Simulation summary

r²SCAN + SOC run on Cs2SeCl6 in Fm-3m, cubic finished: band gap E_g including spin-orbit coupling (r2SCAN) = 2.70 eV
r²SCAN + SOC run on C24H30Cd2N2O10 in P-1 finished: band gap E_g including spin-orbit coupling (r2SCAN) = 4.31 eV
r²SCAN + SOC run on C4H5ClN2O4 in P21/c, monoclinic finished: band gap E_g including spin-orbit coupling (r2SCAN) = 3.39 eV
r²SCAN + SOC run on YS2 (yttrium sulfide) in C2/m, monoclinic finished: band gap E_g including spin-orbit coupling (r2SCAN) = 2.20 eV
r²SCAN + SOC run on K3PH6 in Cmc21, orthorhombic finished: band gap E_g including spin-orbit coupling (r2SCAN) = 3.12 eV
r²SCAN + SOC run on Rb4ThMo4O16 in C2/c finished: band gap E_g including spin-orbit coupling (r2SCAN) = 4.08 eV
r²SCAN + SOC run on C8H14O5 in P21 finished: band gap E_g including spin-orbit coupling (r2SCAN) = 5.76 eV
r²SCAN + SOC run on BaTi6O13 in P-1 finished: band gap E_g including spin-orbit coupling (r2SCAN) = 3.14 eV
r²SCAN + SOC run on HfP2Se6 in Fdd2, orthorhombic finished: band gap E_g including spin-orbit coupling (r2SCAN) = 2.02 eV
r²SCAN + SOC run on LiCdScCl6 (lithium cadmium scandium chloride) in P-31c, trigonal finished: band gap E_g including spin-orbit coupling (r2SCAN) = 4.09 eV
r²SCAN + SOC run on Rb3CaCd2F9 (rubidium calcium cadmium fluoride) in P-3m1, trigonal finished: band gap E_g including spin-orbit coupling (r2SCAN) = 5.04 eV
r²SCAN + SOC run on Ba-Mg-Bi compound BaMg2Bi2 in I4/mmm, tetragonal finished: band gap E_g including spin-orbit coupling (r2SCAN) = 0.10 eV
r²SCAN + SOC run on TlTaTeO6 in P312, trigonal finished: band gap E_g including spin-orbit coupling (r2SCAN) = 1.73 eV
r²SCAN + SOC run on KHg2O2I in P6222, hexagonal finished: band gap E_g including spin-orbit coupling (r2SCAN) = 2.01 eV
r²SCAN + SOC run on Cs2YInI6 in Fm-3m finished: band gap E_g including spin-orbit coupling (r2SCAN) = 2.45 eV
r²SCAN + SOC run on C28H18N4O4S4 in P-1, triclinic finished: band gap E_g including spin-orbit coupling (r2SCAN) = 1.17 eV
r²SCAN + SOC run on Ba2AcSbO6 in C2/m, monoclinic finished: band gap E_g including spin-orbit coupling (r2SCAN) = 4.36 eV
r²SCAN + SOC run on LaAc2P3 in Immm finished: band gap E_g including spin-orbit coupling (r2SCAN) = 0.21 eV
r²SCAN + SOC run on Cs2Pb(TeO3)2 in R-3m, rhombohedral finished: band gap E_g including spin-orbit coupling (r2SCAN) = 2.97 eV
r²SCAN + SOC run on Ca6N3IF2 in P-3m1, trigonal finished: band gap E_g including spin-orbit coupling (r2SCAN) = 1.90 eV
r²SCAN + SOC run on SrHfS3 (strontium hafnium sulfide) in C2/m, monoclinic finished: band gap E_g including spin-orbit coupling (r2SCAN) = 1.42 eV
r²SCAN + SOC run on ordered Hf0.5Ti0.5O2 in P21212, orthorhombic finished: band gap E_g including spin-orbit coupling (r2SCAN) = 3.10 eV; vs experimental value: Hf0.5Ti0.5O2 (orthorhombic, Pbcn): optical gap = 3.42 eV (film, annealed, indirect allowed transition, XPS Hf:Ti 0.38:0.62, optical absorption)
r²SCAN + SOC run on Na3CoH6 in Pnma finished: band gap E_g including spin-orbit coupling (r2SCAN) = 2.47 eV
r²SCAN + SOC run on Na4Au2BiAs in Amm2 finished: band gap E_g including spin-orbit coupling (r2SCAN) = 0.36 eV
r²SCAN + SOC run on Cs-Mg-Sn compound Cs2MgSn in Cmcm, orthorhombic finished: band gap E_g including spin-orbit coupling (r2SCAN) = 0.55 eV
r²SCAN + SOC run on Mg2SCl2 in P-3m1 finished: band gap E_g including spin-orbit coupling (r2SCAN) = 4.67 eV
r²SCAN + SOC run on Ba2ScTaS6 (barium scandium tantalum sulfide) in P21/c, monoclinic finished: band gap E_g including spin-orbit coupling (r2SCAN) = 1.02 eV
r²SCAN + SOC run on SrAlON in Pca21, orthorhombic finished: band gap E_g including spin-orbit coupling (r2SCAN) = 2.64 eV
r²SCAN + SOC run on C26H18N6O12 in P-1 finished: band gap E_g including spin-orbit coupling (r2SCAN) = 2.14 eV
r²SCAN + SOC run on TlLa(SO4)2 in R-3m finished: band gap E_g including spin-orbit coupling (r2SCAN) = 4.93 eV
r²SCAN + SOC run on Sc-Ta-Co-Bi compound ScTaCo2Bi2 in Pmn21, orthorhombic finished: band gap E_g including spin-orbit coupling (r2SCAN) = 0.86 eV
r²SCAN + SOC run on Ca5TiN4F2 in Amm2, orthorhombic finished: band gap E_g including spin-orbit coupling (r2SCAN) = 2.24 eV